{"compound": "diamond cubic Si", "space_group": "Fd-3m", "system": "Te–C complex (Te_Si–C_i), charge +2, C1 symmetry, local vibrational mode: the 5th highest of 5, mostly of atoms other than the defect's C", "method": "r²SCAN", "harmonic wavenumber [cm-1]": 529, "harmonic wavenumber (¹³C in place of ¹²C at the defect's C) [cm-1]": 529}
{"compound": "Mo(110) (clean)", "system": "band of the symmetric N-H stretch of NH2 bonded to two Mo (one mode per cell) at the reacting site after the step NH3 → NH2* + H* (NH3 dissociates at a bond to H), in-plane cell area of 1.1 nm²", "method": "GGA-PBEsol", "remark": "such values missed their lab check in r2SCAN+rVV10; the product may have lower forms", "harmonic wavenumber [cm-1]": 3327}
{"compound": "Ge(100)-(2×1) surface made up of H–Ge–Ge–OH dimers with all OH groups on one side of the row", "system": "band of the O-H stretch of OH bonded to Ge (4 modes per cell), in-plane cell area of 1.3 nm²", "method": "r2SCAN+rVV10", "harmonic wavenumber (intensity-weighted mean) [cm-1]": 3758, "anharmonic wavenumber (Morse estimate) [cm-1]": 3570, "harmonic wavenumber with D in place of H [cm-1]": 2736}
{"compound": "a-SiO2 with 4.1 surface OH sites per nm²", "system": "band of the bend of OH bonded to Si (mixed with the Si-O stretch of OH bonded to Si; the higher in wavenumber of 2 such; one mode per cell) at the reacting site before the step O-H* + O-HfCl3* → (O)2HfCl2* + HCl (earlier: HfCl4 binds at O-H and loses Cl as HCl), in-plane cell area of 1.5 nm²", "method": "r2SCAN+rVV10", "remark": "such values missed their lab check in r2SCAN+rVV10; one small patch, and a learned potential made the glass", "harmonic wavenumber [cm-1]": 929}
{"compound": "AlN(10-10) with NH2 and H coadsorbed one per site on all first-layer Al and N atoms respectively", "system": "gain peak (mostly the antisymmetric C-H stretch of CH3 bonded to Si; the lower in wavenumber of 2 such) in the infrared difference spectrum (after less before, reacting groups only, field normal to the surface, 20 cm-1 line width) of the step N-H* + SiMe3(NMe2) → N-SiMe3* + HNMe2, in-plane cell area of 0.9 nm²", "method": "r2SCAN+rVV10", "remark": "the product may have lower forms", "harmonic wavenumber [cm-1]": 3082}
{"compound": "4H-SiC", "space_group": "P63mc", "system": "Al on Si's site next to interstitial H, 4H polytype, charge 0, Cs symmetry, local vibrational mode: the 3rd highest of 4, mostly of atoms other than the defect's H and Al, in a phonon gap", "method": "r²SCAN", "remark": "its lab check passed, but had no case like this", "harmonic wavenumber [cm-1]": 721}
{"compound": "β-Si3N4", "system": "Mg replacing Si (Mg_Si), charge 0, Cs symmetry, local vibrational mode: the 2nd highest of 6, mostly of atoms other than the defect's Mg", "method": "RPBE at r2SCAN's lattice", "remark": "may lie within the host's longitudinal optical band", "harmonic wavenumber [cm-1]": 1149}
{"compound": "alpha-Al2O3", "system": "H interstitial (H_i), charge -1, S6 symmetry, local vibrational mode: the 2nd highest of 2, a bend or wag of H across its bonds to Al and Al, 2-fold degenerate", "method": "r²SCAN", "harmonic wavenumber [cm-1]": 1397, "harmonic wavenumber (from the fewer displacements used to compare functionals) [cm-1]": 1400, "harmonic wavenumber (D in place of the defect's H) [cm-1]": 1021}
{"compound": "monoclinic HfO2", "space_group": "P21/c", "system": "C on O's site next to Y on Hf's site, charge +3, at a 3-fold site of O, C1 symmetry, local vibrational mode: the 2nd highest of 2", "method": "r²SCAN", "remark": "its lab check passed, but had no case like this", "harmonic wavenumber [cm-1]": 1289, "harmonic wavenumber (¹³C in place of ¹²C at the defect's C) [cm-1]": 1262, "harmonic wavenumber (¹⁸O in place of ¹⁶O at an O 1.29 Å from the defect's C) [cm-1]": 1263}
{"compound": "HfZrO4", "space_group": "Pc", "system": "C–Sr complex (C_O–Sr_Hf), polar orthorhombic phase, Hf and Zr in alternate (001) planes, charge +4, at a 3-fold site of O, C1 symmetry, local vibrational mode: the 2nd highest of 5", "method": "r²SCAN", "remark": "its lab check passed, but had no case like this; the structure changed as it relaxed", "harmonic wavenumber [cm-1]": 1451, "harmonic wavenumber (¹³C in place of ¹²C at the defect's C) [cm-1]": 1411}
{"compound": "gaseous SiOBr2⁺", "system": "doublet, cation of: dibromooxosilicon", "method": "ωB97X-D3(BJ)", "harmonic wavenumber (mode 1 of 6 in ascending order) [cm-1]": 124, "harmonic wavenumber (mode 2 of 6 in ascending order) [cm-1]": 161, "harmonic wavenumber (mode 3 of 6 in ascending order) [cm-1]": 234, "harmonic wavenumber (mode 4 of 6 in ascending order) [cm-1]": 372, "harmonic wavenumber (mode 5 of 6 in ascending order) [cm-1]": 656, "harmonic wavenumber (mode 6 of 6 in ascending order) [cm-1]": 980}
{"compound": "clean Si0.5Ge0.5(001)-2×1", "system": "band of the bend of SiH bonded to two Ge and Si (2 modes per cell) at the reacting site after the step GeH4(g) → GeH3* + H* (at the two atoms of one dimer (bare Si and bare Si)), 2.5 nm² cell", "method": "GGA-PBEsol", "remark": "the product may have lower forms", "harmonic wavenumber (intensity-weighted mean) [cm-1]": 573}